DD-RSH-CAM, as a correction to r2SCAN+rVV10 gives a (10-10)-oriented Rb3Ho2I9 surface (P63/m, #176) (remark: 4f levels left out) an ionization energy (IE) calculated with the DD-RSH-CAM hybrid functional of 7.07 eV and an electron affinity (EA) from the DD-RSH-CAM hybrid functional of 1.38 eV. r²SCAN predicts that a (001)-oriented Ti3C2N surface (P4/nmm, #129) has a work function φ of 2.88 eV. r²SCAN predicts that interstitial Na in Na2MgAl2SiO4(PO4)2 (I41/acd) has a Na binding energy (one added atom) of -4.68 eV, an insertion voltage for a single Na atom of -4.68 V, a ΔV_rel(Na_i) of 18.9 Å3, a M_tot(host cell + one Na atom) − M_tot(host cell) of 0.00 μ_B and an initial Na insertion voltage of -4.68 V. r²SCAN predicts that Mg3Se2S (P63/mmc, #194) has an incompressibility of 70 GPa. r²SCAN predicts that Ti5CN3 (R3, #146) has a shear modulus μ of 145 GPa and a tensile modulus of 359 GPa. the study of adsorption in HSE06+D4 (starting from r2SCAN+rVV10's structures) predicts that a (010)-oriented W10Se19 surface (Imm2, #44) (slab: large) has a CO adsorption energy (HSE06+D4) of -1.36 eV. r²SCAN gives Pd6Si2As (P-62m, #189) a net magnetic moment μ of 0.00 Bohr magnetons per atom. r2SCAN+rVV10 gives Hg6SiAs2Te2F6 (P3m1, #156) a net magnetic moment μ of 0.00 Bohr magnetons per atom. r2SCAN+rVV10 gives Ag12Cd5AlSn5MoTe12Se12 (C2) a formation energy of -0.27 eV per atom. HSE06 predicts that Co2ScO2(BO3) (Pbam, #55) has a calculated Eg (direct) of 4.18 eV. the study of doping limits (r2SCAN, against HSE06's band edges) gives Sn2GeO6 (P321) an upper limit of the Fermi level under n-type doping, measured down from the CBM of -2.04 eV and a p-type doping limit above the VBM of 1.40 eV. r²SCAN gives Ga-III (I4/mmm) a formation energy of 0.13 eV per atom.